DFT results

wurtzite CoO(0001) with 5.7 bridging OH per nm² (a model of cobalt's native oxide) versus amorphous SiO2 with 4.1 OH per nm², initial uptake of (cyclopentadienyl)trimethoxohafnium with no inhibitor, precursor supplied at 10 Pa by transition-state theory on rev-vdW-DF2//r2SCAN+rVV10 (no better than guessing on published processes) (remark: this method missed its lab check on sticking probabilities; first steps on ideal surfaces, not a film's selectivity; one patch of a glass that a learned potential made; the slab has a lower form; this approach missed its lab check on selectivity; this method nearly closes the oxide's gap) → log₁₀ of the uptake-rate ratio of oxidized Co to SiO2 at 150 °C 0.0, log₁₀ of the uptake-rate ratio of oxidized Co to SiO2 at 250 °C 0.3, log₁₀ of the uptake-rate ratio of oxidized Co to SiO2 at 350 °C 1.6